A Ca substitutional on Si in 4H-silicon carbide (4H polytype, charge -1, spin 1/2, on the quasi-cubic site of Si, about Cs symmetry, nucleus: Si with 4 C at 1.87 to 1.89 Å, 3.21 Å from the atom with the most spin) was studied in HSE, where its site spin magnetisation (Voronoi-cell integration) equals 0.000 electrons and its s contribution to the site's PAW-sphere spin magnetisation equals 0.001 electrons.